* orthorhombic MgCdHg2Te4 in Pmm2: SCAN+rVV10 enthalpy of formation -0.41 eV per atom